Computed values

ωB97X-D3(BJ) run on transition state of the gas-phase abstraction Mo(PhMe)2 + OH → Mo(cyclo[C(CH2)CHCHCHCHCH])(PhMe) + H2O, reaction path with 2S+1 = 2 finished: C-H distance (breaking bond) = 1.27 angstrom, Mayer bond order of the scissile carbon–hydrogen bond = 0.63, d(O–H) of the forming bond = 1.39 angstrom, Mayer's bond order for the nascent oxygen-hydrogen bond = 0.38
PBEsol on r²SCAN geometries run on NiSi2 (Fm-3m), Zn on Si's site (remark: not checked against measurements) finished: dissolution energy of Zn with elemental bulk Zn and Si as reference states = -0.27 eV
r2SCAN run on CdSe (F-43m, No. 216), (111) surface plane, asymmetric Cd/Se-terminated (1×1) slab, 21.2 Å thick, cut across a 2.65 Å interlayer gap and relaxed (remark: may depend on the slab's thickness) finished: work function φ (on the side cut with Cd outermost) = 2.64 eV, work function φ (on the side cut with Se outermost) = 6.86 eV
HSE06 run on alpha-quartz SiO2 (P3_221, No. 154), tellurium on the oxygen site (Te_O), charge +1, spin 1/2, about C1 symmetry, nucleus: O with 2 Si at 1.63 Å, 3.11 Å from the atom with the most spin finished: p-orbital spin population in the atom's PAW sphere = 0.024 electrons
r²SCAN on HSE06 geometries run on hexagonal La2O3, scandium on the lanthanum site (Sc_La), charge +1, spin 1/2, about Cs symmetry, nucleus: La with 7 O at 2.33 to 2.77 Å, 2.77 Å from the atom with the most spin, mean of 2 alike finished: atomic spin population (Voronoi partitioning) = -0.006 electrons
rev-vdW-DF2//r²SCAN+rVV10 run on hydroxylated MgO(111), with 13.1 bridging OH per nm², after replacing 9.8 OH per nm² by Cl, removal of one surface atom as MgCl2(g), 0.92 nm² cell (remark: not checked against measurements; a rebuilt layer, which a real surface needn't reach; an upper bound) finished: energy cost of removal at the easiest site found, with any ligands abstracted from the surface = 3.04 eV
optB88-vdW on rev-vdW-DF2 geometries run on bare Rh(111), ordered monolayer of the carboxylic acid C12H24O3 (R-COOH → RCOO* + ½ H2, R = 11-hydroxyundecyl), 5.36 molecules per nm², 1 per cell (remark: not checked against measurements; noisy by about 0.05 eV) finished: work function of the bare surface = 5.47 eV
r²SCAN+rVV10 run on a 5-atom Ti cluster on bare RuAl(110), unreacted with the surface (remark: this method missed its lab check; the slab's magnetism may be an artefact) finished: energy of the heaped or upright form relative to the flat-lying form = 3.04 eV
harmonic transition-state theory on RPBE//rev-vdW-DF2 run on the reaction Al(CH3)2Cl* → Al(CH3)Cl* + CH3* on Al/Ni-terminated NiAl(110) precovered with 2.4 dmap per nm², 1.64 nm² cell, dmap: 1-dimethylamino-2-propoxide (remark: the layer has a lower arrangement that the search missed; the barrier may be too high, as the path starts above the reactants' lowest state; the layer rearranges into a higher form than its reference, and a lower one may exist; any barrier to entering the layer is left out; may be too fast, as any rise to the separated fragments isn't counted) finished: log₁₀ of the reaction probability per gas-surface collision at 300 °C, without blocking by the layer = -12.2
PBEsol (partly with r²SCAN force constants) + T-matrix run on baddeleyite-type HfO2, gold on the hafnium site (Au_Hf), q = -3, off-site relaxation to a geometry resembling Au_i + neighboring vacancy (remark: not checked against measurements; the defect's scattering is probably a little low; a charged defect's resonance can depend on the cell's size; the host's anharmonic force constants fit less well than usual) finished: lowest resonance frequency of phonon scattering from scattering phase shifts, sharp and broad resonances alike = 1.5 THz
LAK on r²SCAN geometries run on Pb-substituted Si3Ge (P-4m2, 2.08% of Si atoms replaced, dopant density 7.5×10²⁰ cm⁻³), ordered alloy, periodic neutral dopants, site beside 2 Si and 2 Ge, undoped r2SCAN lattice, site symmetry mm2, no SOC (remark: not checked against measurements) finished: calculated band gap Eg of the undoped host = 0.929 eV
r2SCAN run on amorphous ternary oxide containing indium and gallium in a mole ratio of 1 to 2, 12 non-hydroxyl O atoms (those within 4 Å of the defect) at interstitial H (charge +1; as a hydroxyl; nearest metals Ga at 2.2 Å, Ga at 2.4 Å, Ga at 2.5 Å, In at 2.9 Å and Ga at 3.3 Å) (remark: not checked against measurements; a learned potential made the glass; without the cell's charged background, about 0.2 eV higher per unit of positive charge) finished: mean initial-state chemical shift in O 1s binding energy with respect to the same sites in the defect-free host = 0.11 eV